CsCl2 (I4/mmm), Ba atom occupying a Cs lattice site (BaCs), 1 out of 10; HSE06 (remark: doubtful: the cell's symmetry or starting geometry may have kept it from a lower structure); average distance from the dopant site to its 9 nearest neighbors: 3.516 angstrom
SrCF (C2/m), (010) facet, thickness t = 8.1 Å; vdW-DF3-opt1; computed direct band gap: 3.278 eV
CsPSSe2 (Immm), (110) facet, thickness t = 5.7 Å; PBEsol; E_vac − E_CBM: 3.40 eV
Co8Cu (I4/mmm); BEEF-vdW; total magnetic moment per atom: 1.46 μB per atom
AgHS (Aem2); HSE06+D3(BJ); computed max. energy gap near E_F: 2.832 eV; computed electronic gap between occupied and empty levels: 2.832 eV
ZrMo4 (I4/m); EAM (force field); mean atomic volume: 16.5 Å^3/atom
Nb3Br8, W substituting for Nb in a sheet, 1 in 9; SOGGA; work function Φ: 4.37 eV
CoPt3Cu3 (R3m); r2SCAN; ΔH_f: 0.04 eV per atom
epsilon-Fe5Al8, Os atom occupying a Fe lattice site (OsFe) (13-fold site), 1 out of 10; r2SCAN; N(E) within ~0.4 eV of E_F: 0.312 states/eV per atom; spin polarisation near the Fermi level: -34.75 %; largest local spin magnetic moment μ_spin: 2.372 μ_B
KRhF6 (R-3), (11-20) facet, thickness t = 11.2 Å; HSE12s (remark: doubtful: it includes the strain energy of another functional's geometry); surface energy per unit area: 0.04 J/m2
FePdSb4 (P2_1/c), (001) facet, thickness t = 12.8 Å; r2SCAN; surface energy per unit area: 0.48 J/m2
Sb4TeSe3Br4 (P3m1); SCAN+rVV10; harmonic average of the effective mass of holes over crystal directions: 0.707 m_e; mixing energy relative to SbTeBr and SbSeBr in the P3m1 structure: 2.934 meV/atom
Sn2PtS4Se2, neutral Se vacancy (next to 1 Pt and 2 Sn) in a sheet, 27-atom cell, from the pure elements; rev-vdW-DF2 (remark: doubtful: it includes the strain energy of another functional's geometry); defect formation enthalpy ΔH_f: 1.51 eV
Y5ScCu4 (P4/mmm); PBEsol; bulk modulus: 67 GPa
TaMnRh6 (P4/mmm); r2SCAN; total magnetic moment per atom: 0.46 μB per atom
Nb2O5 (P-1), Ge atom occupying a Nb lattice site (GeNb), 1 out of 8; HSE06; lattice parameter a: 3.777 angstrom; b-axis lattice constant: 3.940 angstrom; c-axis length: 6.654 angstrom; average distance from the dopant site to its 6 nearest neighbors: 1.895 angstrom; change in cell volume per atom: -2.379 %
Sr2MgAg (P4/mmm), (110) facet, thickness t = 8.3 Å; PBEsol (remark: doubtful); N(E) within ~0.2 eV of E_F: 0.831 states/eV per atom
pyrite-type GeN2, As atom occupying a N lattice site (AsN), with 12.5% arsenic; HSE06; computed max. energy gap near E_F: 1.844 eV; computed electronic gap between occupied and empty levels: 1.844 eV
Hf2ZrTiSe8 (P2/m), isolated sheet, 2L; HSE06+D3; ionization potential (IP): 5.91 eV
Zn3CdSTe3 (R3m); SCAN (remark: doubtful: it includes the strain energy of another functional's geometry); mixing energy relative to Cd4STe3 and Zn4STe3 in the P-43m structure: 12.27 meV/atom
Ta8Ag3Au (P1); HSE06; N(E) within ~0.4 eV of E_F: 0.633 states/eV per atom
ScHfRuCo (F-43m); LDA (VWN); N(E) within ~0.4 eV of E_F: 0.497 states/eV per atom
cubic LaMn7O12, Ge atom occupying a Mn lattice site (GeMn) (4-fold site), 1 out of 14; PBEsol; N(E) within ~0.4 eV of E_F: 0.415 states/eV per atom; spin polarisation near the Fermi level: -16.28 %; net spin magnetic moment per cell: 51.8 μ_B; largest local spin magnetic moment μ_spin: 3.489 μ_B
PtNiCu3 (Imm2); LDA (remark: doubtful: it includes the strain energy of another functional's geometry); ΔH_f: -0.02 eV per atom
In5SnSb2AsTe (P1); PBEsol; mean atomic volume: 33.7 Å^3/atom
Ga6AlAs7 (R3), neutral Ga monovacancy (VGa) (site 1 of 2), supercell size: 42 atoms; HSE06 (remark: doubtful: the moment doesn't fit the electron count, so bands are partly filled on this k-mesh); computed max. energy gap near E_F: 1.216 eV; computed electronic gap between occupied and empty levels: 0.000 eV; net spin magnetic moment per cell: 0.500 μ_B; largest local spin magnetic moment μ_spin: 0.124 μ_B
In2Ga2BNP4 (Cm); PBEsol; mean atomic volume: 18.0 Å^3/atom
MgCoZn11 (P-1), neutral Zn monovacancy (VZn) (next to 1 Co, 1 Mg and 12 Zn), supercell size: 26 atoms; HSE06 (remark: doubtful: a label or description may not fit the structure that was computed); N(E) within ~0.4 eV of E_F: 0.245 states/eV per atom
Sc3Sb2S (P-3m1), (10-10) surface, 13.6 Å film; optB88-vdW; work function Φ: 3.87 eV
2H-VSe2, isolated sheet, 1-layer; LDA; E_vac − E_CBM: 5.78 eV
Sr2Ag4SnGe3 (C222), Pb atom occupying an Ag lattice site (PbAg) (site 1 of 3), 1 out of 12; r2SCAN; N(E) within ~0.4 eV of E_F: 0.348 states/eV per atom
GaVO4 (Cmcm), (110) surface, 13.8 Å film; vdW-DF-C09 (remark: doubtful: it includes the strain energy of another functional's geometry); surface energy per unit area: 2.28 J/m2